Calculated properties

* zinc-blende carborundum, C-site vanadium, relaxed off-site V, interstitial–vacancy-like configuration, defect charge +3: r2SCAN d(V–C) for the 3 closest C neighboring V or its starting site 2.01 Å, V–C bond-stretching force constant k (3 closest C among the neighbours of V and of its original site) 9.9 eV/Å², d(V–Si) for the 3 closest Si neighboring V or its starting site 2.27 Å, V–Si bond-stretching force constant k (3 closest Si among the neighbours of V and of its original site) 13.4 eV/Å², V–Si distance (4th nearest Si among the neighbors of V and of its original site) 3.49 Å, longitudinal spring constant between vanadium and its 4th nearest silicon atom among the neighbors of its relaxed and initial positions -1.6 eV/Å²